Computed values

Task: estimate the r²SCAN+rVV10//rev-vdW-DF2 result for the SiF(CH3)2* fragmentation step giving SiFCH3* + CH3* on an Ir(111) slab (remark: not checked against measurements).
Answer: reaction energy for separately adsorbed reactants and products -0.54 eV

Task: estimate the HSE06 on r²SCAN geometries result for an O vacancy (charge +1; the missing O was bonded to 2 Ga and 1 Zn; nearest metals Zn at 1.8 Å, Ga at 1.8 Å, Ga at 2.3 Å, Zn at 3.5 Å and In at 3.6 Å) in a-In–Ga–Zn–O with cation ratio In:Ga:Zn = 1:4:1 (remark: not checked against measurements; a learned potential made the glass; this form is never the stable one in HSE06).
Answer: rms width of the whole ESR spectrum from In, Ga and H hyperfine coupling 73.3 mT, standard deviation of the full EPR spectrum due to In, Ga and H hyperfine splittings excluding the largest-contributing nucleus 5.8 mT and PR_spin (fraction of cell, ≈170 atoms) 0.032

Q: What does HSE06-D3(BJ)//r²SCAN+rVV10 give for the reaction Ge2H6(g) → GeH3* + GeH3* (dissociative adsorption) at the two atoms of one dimer (bare Si and bare Si) on H-terminated Si(001)-(2×1) apart from the reaction site, with one subsurface C atom directly below the reaction site (2.36 nm² cell) (remark: r2SCAN+rVV10 missed its lab check on barriers; a lower path may exist)?
A: The Ea from the adsorbed state is 0.67 eV, the ETS relative to separated reactants is -0.06 eV, the barrier for the reverse reaction is 2.87 eV and the overall reaction barrier, maximum energy rise from any state to a subsequent state is 0.67 eV.

Task: estimate the optB88-vdW//rev-vdW-DF2 result for the loss of one Br atom from adsorbed AlBrCl to the Al/Sc-terminated Al3Sc(111) surface, leaving AlCl* and Br* (remark: the same calculation in rev-vdW-DF2 missed its lab check).
Answer: activation barrier relative to the adsorbed reactant 0.13 eV